Calculations on the reaction [C4H9O3P]H* + HfCl4 → [C4H9O3P]HfCl3* + HCl at a full inhibitor layer of butylphosphonic acid (bound by BuPO3H2 + OH* → PC4H10O3* + H2O; 0.7 per nm²) on methylated a-SiO2 representing SiOCH, with surface densities of 2.8 nm⁻² for Si-CH3 and 1.4 nm⁻² for OH (1.45 nm² supercell, gas pressure 10 Pa) with transition-state theory on optB88-vdW//r2SCAN+rVV10 (remark: not checked against measurements; a chelated product may be lower; no saddle was found; one patch of a glass that a learned potential made; the products lie above the transition state; the slab may have a lower form; with estimated vibrations) yield a common logarithm of the net per-site reaction rate in s⁻¹ at 150 °C, competition from other reactions ignored of 1.8, a common logarithm of the net per-site reaction rate in s⁻¹ at 250 °C, competition from other reactions ignored of 4.0 and a common logarithm of the net per-site reaction rate in s⁻¹ at 350 °C, competition from other reactions ignored of 4.1.